Crystal & Symmetry & Case & Theory & Calculated min. direct gap [eV] \\
\hline
trigonal Al1 B1 P1 Sb1 & P3m1 & (0001) biaxial strain, ε$_{∥}$ = +2%, ε$_{⊥}$ = 0 & DFT-LDA & 0.946 \\